{"formula": "GeMnRhTi(110) surface", "sg": "F-43m", "case": "8.4 Å film", "xc": "BEEF-vdW", "remark": "doubtful: it includes the strain energy of another functional's geometry", "surface energy σ [J m⁻²]": 1.85}
{"formula": "Fe2PtNi", "sg": "R-3m", "case": "(11-20) surface, 3.9 Å film", "xc": "EAM (force field)", "surface energy σ [J m⁻²]": 2.42}
{"formula": "MoNi2Ti3(110) surface", "sg": "P4/mmm", "case": "8.7 Å film", "xc": "r²SCAN", "surface energy σ [J m⁻²]": 2.11}
{"formula": "Mo2N3Ta(10-10) surface", "sg": "P-31m", "case": "4.3 Å film", "xc": "r²SCAN", "surface energy σ [J m⁻²]": 2.78}
{"formula": "Co4ZnGa3", "sg": "P4/mmm", "case": "(110) surface, 10.0 Å film", "xc": "r²SCAN", "surface energy σ [J m⁻²]": 1.90}
{"formula": "alpha-FeSi2(110) surface", "case": "11.4 Å film", "xc": "r²SCAN", "surface energy σ [J m⁻²]": 1.83}
{"formula": "Cu2NiSr(11-20) surface", "sg": "R3m", "case": "6.2 Å film", "xc": "HSE06", "remark": "doubtful: it includes the strain energy of another functional's geometry", "surface energy σ [J m⁻²]": 0.99}
{"formula": "MgSn4Te5(11-20) surface", "sg": "R-3m", "case": "4.4 Å film", "xc": "PET-MAD-S 1.6 (machine-learned potential)", "surface energy σ [J m⁻²]": 0.15}
{"formula": "Al3AuPt2Zr3(10-10) surface", "sg": "P-62m", "case": "17.7 Å film", "xc": "HSE12s", "remark": "doubtful: it includes the strain energy of another functional's geometry", "surface energy σ [J m⁻²]": 2.16}
{"formula": "In3Ir2(0001) surface", "sg": "P-3m1", "case": "22.0 Å film", "xc": "HISS", "remark": "doubtful: it includes the strain energy of another functional's geometry", "surface energy σ [J m⁻²]": 1.23}
{"formula": "TiMnO4", "sg": "P2/c", "case": "(001) surface, 7.3 Å film", "xc": "LDA", "remark": "not the ground state; doubtful: it includes the strain energy of another functional's geometry", "surface energy σ [J m⁻²]": 1.74}
{"formula": "C2TaZr(100) surface", "sg": "P4/nmm", "case": "4.8 Å film", "xc": "r²SCAN", "surface energy σ [J m⁻²]": 3.53}